Computed values

| Compound | System | Functional | Remark | Zr 3d5/2 XPS binding energy referred to the vacuum level of the surface before adsorption and calibrated to a single measured peak [eV] |
|---|---|---|---|---|
| bare monoclinic ZrO2(-111) | surface Zr atom (bonded to 6 O, and to N of the adsorbate; 1.0 Å below the adsorbate-free surface's top heavy atom) beside intact adsorbed SiMe2(NMe2)2, coverage 0.75 per nm² | PBEsol ΔSCF on r2SCAN+rVV10 geometries | its lab check passed, but had no case like this; its calibration, in a metal, may not carry over; less sure for a transition metal in a compound | 186.56 |